Simulation summary

| Formula | Symmetry | Case | Functional | Remark | Result |
|---|---|---|---|---|---|
| MAX-phase Nb₂CGe | - | - | SevenNet-0 (machine-learned potential) | without LO-TO splitting | top zone-centre optical mode 520 1/cm |
| trigonal NbWS₃Te | P3m1 | +2.4% (0001) biaxial strain | PBE+D3(BJ) | - | strain along the (0001) plane normal -1.711 % |
| monoclinic ordered SnS₀.₇₅Se₁.₂₅ | Cm | Cm ordering, 54% unlike pairs | PET-OMat-S+D3(BJ) (machine-learned potential) | - | atomic volume 25 Å³/atom |
| hexagonal B₂NP | P-6m2 | - | rev-vdW-DF2 | - | ΔH_f 0.1 eV/atom |